- amorphous Al2O3 with 7.2 F per nm², surface F atom (bonded to 2 Al; level with the surface's top heavy atom; one of 2 alike): PBEsol ΔSCF on r²SCAN+rVV10 geometries (remark: its lab check passed, but had no case like this; one small patch, and a learned potential made the glass; the surface is metastable, as it has a lower form) core-level F 1s binding energy (from the vacuum level, calibrated to one measured line) 692.24 eV